DFT results

Within HSE06 hybrid DFT, a regular Si-Si bond with added F near the interface of SiO2 on relaxed Si0.25Ge0.75(001) (0.7 Å into the Si0.25Ge0.75 from interface 2) (remark: one site in one model; a metastable level; this method missed its lab check) is found to have a transition level above valence band of Si0.25Ge0.75 (+1/0) of 0.41 eV.